Simulation summary

tetragonal Ca₂Ga₃Hg₄Mg (P4̄m2) by rMS-RPBEl → density of states within about 0.2 eV of the Fermi level 0.374 states/eV per atom
2H-YCuO2 (P63/mmc), -4.5% biaxial strain in the (0001) plane by DFT-PBEsol (remark: doubtful) → hole mass (harmonic mean over directions) 1.542 m_e
KMg4As3 (R-3m) by WC (remark: doubtful: it includes the strain energy of another functional's geometry) → energy of formation -0.7 eV per atom
SnHg5Se5Te (P2/m), at 3 GPa by hybrid DFT (HSE06) → calculated band gap 0.0 eV
rhombohedral AgF₆Ru (R3̄) by hybrid DFT (HSE06) → largest spin moment on one atom 2.269 μB
cubic GaMn₃ (Pm3̄m) by DFT (r2SCAN) → energy of formation -0.1 eV per atom
monoclinic Cd₂Se₃TeZn₂ (C2), (001) plane strained biaxially by +0.5% by hybrid DFT (HSE06) → calculated band gap 1.7 eV
tetragonal MoO₈Ti₂Zr (P422) by DFT (r2SCAN) → energy of formation -3.0 eV per atom